DFT results

* CsNaTlAs (No. 44): r2SCAN+rVV10 energy of formation -0.4 eV/atom
* Ba3Ag2Au4 (C2/m): DFT-r2SCAN volume 29 Å³/atom
* Co$_5$Ir$_4$ (No. 139): DFT-r2SCAN mean Bader basin volume (Co) 10.0 Å³, mean Bader basin volume (Ir) 15.8 Å³
* YPt$_2$Al (No. 62): DFT-r2SCAN interband ε2 (3 eV) 13, interband ε2 (5 eV) 6.2
* CsIn$_2$PuI$_6$ (No. 1): r2SCAN+U nearest neighbours (Pu–I) 3.10 Å, nearest neighbours (In–I) 3.33 Å, nearest neighbours (Cs–I) 3.81 Å
* Rb$_3$CaCe$_3$Se$_8$ (No. 166): r2SCAN+rVV10 mean Bader charge (Rb) 0.80 e, mean Bader charge (Ca) 1.49 e, mean Bader charge (Ce) 1.87 e, mean Bader charge (Se) -1.19 e
* Ba$_2$Ag$_3$ZnIn$_4$ (No. 115): DFT-r2SCAN mean Bader basin volume (Ba) 28.5 Å³, mean Bader basin volume (Ag) 26.5 Å³, mean Bader basin volume (Zn) 21.7 Å³, mean Bader basin volume (In) 27.1 Å³
* RhAu$_5$Zn$_6$ (No. 71): DFT-r2SCAN volume 15 Å³/atom
* CaLa$_2$Sn$_5$ (No. 63): DFT-r2SCAN permittivity at 633 nm (ε1) -3.0, permittivity at 633 nm (ε2) 26
* Zr$_4$MnGa$_3$ (No. 25): DFT-r2SCAN electrons per atom (filled shells, Ga 4p) 2.5, band centre from the Fermi level (filled shells, Ga 4p) -2.29 eV
* Ba$_2$Rh$_{12}$Si$_7$ (No. 174): DFT-r2SCAN states at the Fermi level per eV per atom of its element (Ba 5d) 0.24, states at the Fermi level per eV per atom of its element (Rh 4d) 0.62, states at the Fermi level per eV per atom of its element (Si 3p) 0.26
* Nd2B5 (C2/c): DFT-r2SCAN plasma frequency 1.98 eV, rms Fermi velocity 2.79 ×10⁵ m/s, resistivity times mean free path 38.6 ×10⁻¹⁶ Ω m², lowest plasma frequency 1.66 eV, highest plasma frequency 2.33 eV, resistivity times mean free path along best axis 28.1 ×10⁻¹⁶ Ω m²